DFT results

amorphous HfO2 with 6.7 OH per nm², Hf(NO3)4 adsorbed on a full inhibitor layer of butanethiol (bound by BuSH + OH* → C4H9S* + H2O; 3.3 per nm²), less one molecule per cell,, 1.19 nm² cell by optB88-vdW//r2SCAN+rVV10 (remark: not checked against measurements; one patch of a glass that a learned potential made) → molecular adsorption energy (negative if bound) -1.79 eV